First-principles data

[PBEsol+DMFT] tetragonal GaNi₂Pt(100) in I4̄m2, No. 119, 3.7 Å film: largest paramagnetic-state d-shell local moment at long times = 0.525 μ_B, max. d-shell μ_inst = 1.036 μ_B, QP mass enhancement = 2.499
[PBEsol+DMFT] chalcopyrite AlCuS₂ in I4̄2d, No. 122, substitutional Ti impurity at the Cu site, 1 in 8: largest paramagnetic-state d-shell local moment at long times = 2.588 μ_B, max. d-shell μ_inst = 2.737 μ_B
[PBEsol+DMFT] tetragonal NiSrGe₃ in I4mm, No. 107, substitutional Fe impurity at the Ni site, 1 in 5: largest paramagnetic-state d-shell local moment at long times = 0.344 μ_B, max. d-shell μ_inst = 1.736 μ_B
[PBEsol+DMFT] trigonal Nb₂ZrCN₂ in P3̄m1, No. 164: largest paramagnetic-state d-shell local moment at long times = 0.060 μ_B, max. d-shell μ_inst = 1.639 μ_B
[PBEsol+DMFT] orthorhombic W₆V₅Ta in Immm, No. 71: largest paramagnetic-state d-shell local moment at long times = 0.121 μ_B, max. d-shell μ_inst = 1.787 μ_B, QP mass enhancement = 1.101
[PBEsol+DMFT] Nb3SiN in Cmcm: largest paramagnetic-state d-shell local moment at long times = 0.071 μ_B, max. d-shell μ_inst = 1.693 μ_B, QP mass enhancement = 1.094
[PBEsol+DMFT] trigonal SnFe₂Sr₂BaO₉ in P3̄m1, No. 164: largest paramagnetic-state d-shell local moment at long times = 3.827 μ_B, max. d-shell μ_inst = 3.981 μ_B
[PBEsol+DMFT] cubic VTl₂Cl₆ in Fm3̄m, No. 225: largest paramagnetic-state d-shell local moment at long times = 1.069 μ_B, max. d-shell μ_inst = 1.679 μ_B